Computed values

Task: estimate the r²SCAN result for GaRbSe₂ (C2/m).
Answer: volume 33.7 Å³ per atom